DFT results

When diffusion of the pair of substitutional Cl and a vacancy on Rh sites along the Σ3 (112)[1-10] symmetric tilt grain boundary in CsCl-type RhAl is calculated with RPBE (remark: not checked against measurements), the defect formation energy at the boundary minus that of the same defect in bulk RhAl is -1.49 eV.